Computed values

Task: estimate the r2SCAN meta-GGA result for Rb2PdF6 (P-3m1).
Answer: ρ 4.491 g cm⁻³, mean distance to the closest neighbouring atom 2.153 angstrom, unit-cell edge length a 5.903 angstrom, unit-cell parameter c 4.796 angstrom and average Rb-site bond length (12 nearest neighbors) 2.986 angstrom